Simulation summary

Task: estimate the DFT-r2SCAN result for Zr3C2Bi (space group P63/mmc).
Answer: hyperbolic bandwidth 0.00 eV and ⟨ε2^inter⟩ (800–2500 nm) 31

Task: estimate the DFT-r2SCAN result for Y5In2Si (space group Pbam).
Answer: hyperbolic bandwidth 0.00 eV and ⟨ε2^inter⟩ (800–2500 nm) 35

Task: estimate the r2SCAN+rVV10 result for Y8AsP3Te4 (space group R-3m).
Answer: hyperbolic bandwidth 0.51 eV and ⟨ε2^inter⟩ (800–2500 nm) 3.5

Q: What does DFT-r2SCAN give for BaLa2NbN4 (space group Cmcm)?
A: The hyperbolic bandwidth is 0.00 eV and the ⟨ε2^inter⟩ (800–2500 nm) is 6.6.

Task: estimate the DFT-r2SCAN result for Sr3Pd3Al8 (space group Immm).
Answer: hyperbolic bandwidth 0.00 eV and ⟨ε2^inter⟩ (800–2500 nm) 32

Task: estimate the DFT-r2SCAN result for Y3ScIn4 (space group P4/mmm).
Answer: hyperbolic bandwidth 0.00 eV and ⟨ε2^inter⟩ (800–2500 nm) 35

Q: What does DFT-r2SCAN give for La4YAu5 (space group P4/mmm)?
A: The hyperbolic bandwidth is 0.00 eV and the ⟨ε2^inter⟩ (800–2500 nm) is 26.

Q: What does DFT-r2SCAN give for La4ScMg (space group P4/mmm)?
A: The hyperbolic bandwidth is 0.00 eV and the ⟨ε2^inter⟩ (800–2500 nm) is 48.